First-principles data

FeIrTe₄ [P2₁/c, no. 14]
functional: r²SCAN
states at Fermi level with spin-orbit coupling: 0.15 per eV per atom

CeAgI₆ [P-1, no. 2]
functional: r2SCAN+rVV10
states at Fermi level with spin-orbit coupling: 0.34 per eV per atom

Fe₂Pt₉Zn [P4/mmm, no. 123]
functional: r²SCAN
states at Fermi level with spin-orbit coupling: 0.78 per eV per atom
cohesive energy with spin-orbit coupling: 5.06 eV/atom

CoIr₃ [I4/mmm, no. 139]
functional: r²SCAN
states at Fermi level with spin-orbit coupling: 0.76 per eV per atom
cohesive energy with spin-orbit coupling: 5.95 eV/atom